First-principles data

Task: estimate the r2SCAN result for Ag3Au5 (Cmmm).
Answer: E_f -0.07 eV/atom

Q: What does r2SCAN give for Mn3Pd2Au (P4/mmm)?
A: The E_f is -0.46 eV/atom.